Computed values

* bare α-Al2O3(0001), surface Al atom (bonded to 3 O, and to Cl of the adsorbate; 0.4 Å above the adsorbate-free surface's top heavy atom; one of 3 alike) beside the adsorbed product of the step MoCl5 → MoCl4* + Cl*, coverage 0.73 per nm²: PBEsol ΔSCF on r²SCAN+rVV10 geometries (remark: its lab check passed, but had no case like this; its calibration, in a metal, may not carry over; the product may have lower forms) BE(Al 2p3/2) relative to E$_{vac}$ of the surface prior to adsorption (single-line experimental calibration) 78.82 eV
* bare AlN(10-10), surface Al atom (bonded to 3 N, and to O of the adsorbate; 0.1 Å above the adsorbate-free surface's top heavy atom) beside reacted MeOH (split into CH3O (on Al) and H (on N)), coverage 1.08 per nm²: PBEsol ΔSCF on r²SCAN+rVV10 geometries (remark: its lab check passed, but had no case like this; its calibration, in a metal, may not carry over; other products may be lower) BE(Al 2p3/2) relative to E$_{vac}$ of the surface prior to adsorption (single-line experimental calibration) 77.76 eV
* bare (110) face of RuAl, surface Al atom (bonded to 6 Ru and 3 Al, and to Co of the adsorbate; level with the adsorbate-free surface's top heavy atom; one of 2 alike) beside intact adsorbed CoCp2, coverage 1.00 per nm²: PBEsol ΔSCF on r²SCAN+rVV10 geometries (remark: its lab check passed, but had no case like this; partly dissociated, with a bond stretched by over 18%; its calibration, in a metal, may not carry over; at best metastable, as a reacted form is lower) Al 2p3/2 binding energy (referenced to the Fermi level, calibrated to one measured line) 72.13 eV